First-principles data

PBEsol run on V2Mo5 in C2/m, #12 finished: E_form = -0.11 eV/atom
PET-OMat-S (machine-learned potential) run on SnCd3S4 in Pm, #6 finished: E_form = -0.52 eV/atom
HSE06 run on Zn9Se8 in Fm-3m, #225 (remark: doubtful: it includes the strain energy of another functional's geometry) finished: E_form = -0.55 eV/atom
LDA run on HfPtO4 in Cmmm, #65, started as Cmmm (remark: doubtful: it includes the strain energy of another functional's geometry) finished: E_form = -2.32 eV/atom
optB88-vdW run on HfFe4Pd in F-43m (remark: doubtful: it includes the strain energy of another functional's geometry) finished: E_form = -0.23 eV/atom
r²SCAN+D3(BJ) run on ordered WS1.5Se0.5 in P3m1, #156 finished: E_form = -0.87 eV/atom
HSE06 run on PbZnBiH in P3m1 (remark: doubtful: it includes the strain energy of another functional's geometry) finished: E_form = 0.18 eV/atom
r²SCAN+rVV10 run on LaInZnTeSe2 in Pm, #6 finished: E_form = -1.13 eV/atom
PET-OMat-S (machine-learned potential) run on La2NiLiGe4 in Amm2, #38 finished: E_form = -0.73 eV/atom
RPA@r²SCAN run on TaRhCoCd in I-4m2 finished: E_form = -0.16 eV/atom
PBEsol run on SrCu2Se4 in I41/a, #88 (remark: doubtful: it includes the strain energy of another functional's geometry) finished: E_form = -0.51 eV/atom
vdW-DF-C09 run on Cd2ZnS3 in I4/mmm, #139 (remark: doubtful: it includes the strain energy of another functional's geometry) finished: E_form = -0.70 eV/atom